EuOI (P4/nmm) by r²SCAN+rVV10 => density of electronic states at ε<sub>F</sub> 0.68 per eV per atom
Rh<sub>6</sub>SrSiAs<sub>3</sub> (P-6m2) by r²SCAN => density of electronic states at ε<sub>F</sub> 0.43 per eV per atom
PdZr<sub>2</sub>Hf (P4/mmm) by r²SCAN => density of electronic states at ε<sub>F</sub> 0.84 per eV per atom
CuPt<sub>3</sub>Co<sub>2</sub> (P4/mmm) by r²SCAN => density of electronic states at ε<sub>F</sub> 0.66 per eV per atom
Sr4MnRuO8 (P4/mmm) by r²SCAN+U => density of electronic states at ε<sub>F</sub> 0.12 per eV per atom
Ba3YFe2O9 (P-3m1) by r²SCAN+U => density of electronic states at ε<sub>F</sub> 0.16 per eV per atom
IrCo<sub>3</sub> (Imm2) by r²SCAN => density of electronic states at ε<sub>F</sub> 0.88 per eV per atom
AlPd<sub>2</sub>Y (R-3m) by r²SCAN => density of electronic states at ε<sub>F</sub> 0.50 per eV per atom
YTiIr2 (Fm-3m) by r²SCAN => density of electronic states at ε<sub>F</sub> 0.81 per eV per atom
Pd<sub>4</sub>MgLa<sub>2</sub>Si<sub>3</sub> (P-4m2) by r²SCAN => density of electronic states at ε<sub>F</sub> 0.42 per eV per atom
Pb<sub>3</sub>Zr<sub>5</sub>S (P6<sub>3</sub>/mcm) by r²SCAN => density of electronic states at ε<sub>F</sub> 0.43 per eV per atom
Ir<sub>3</sub>RuSr<sub>8</sub>O<sub>16</sub> (I-4) by r²SCAN => density of electronic states at ε<sub>F</sub> 0.042 per eV per atom
Rb2Sn2BiP (P3m1) by r²SCAN+rVV10 => density of electronic states at ε<sub>F</sub> 0.033 per eV per atom
Bi<sub>5</sub>Ba<sub>8</sub>Te (I-4) by r²SCAN+rVV10 => density of electronic states at ε<sub>F</sub> 0.67 per eV per atom
La6Ir2PtAu3 (C2/m) by r²SCAN => density of electronic states at ε<sub>F</sub> 0.56 per eV per atom
Ga<sub>5</sub>Ru<sub>6</sub>Mg (Immm) by r²SCAN => density of electronic states at ε<sub>F</sub> 0.79 per eV per atom